## amorphous SiO2 with 4.1 F per nm², reaction RuO4 → RuO4* (with its Ru=O added across a bond of the surface's Si, which opens), 1.45 nm² cell, gas at 10 Pa
transition-state theory on optB88-vdW//r2SCAN+rVV10 results
remark: r2SCAN+rVV10 missed its lab check on sticking probabilities; a higher saddle may lie on the way; an unconfirmed saddle; one patch of a glass that a learned potential made; the product can fall back, so it assumes a further step that takes 1 s; the product is barely a minimum; the slab has a lower form; with estimated vibrations
log10 of the net rate per site in s⁻¹, ignoring competing reactions (150 °C): -19.2
log10 of the net rate per site in s⁻¹, ignoring competing reactions (250 °C): -17.9
log10 of the net rate per site in s⁻¹, ignoring competing reactions (350 °C): -17.0
log10 of the net rate per site in s⁻¹, ignoring competing reactions (450 °C): -16.4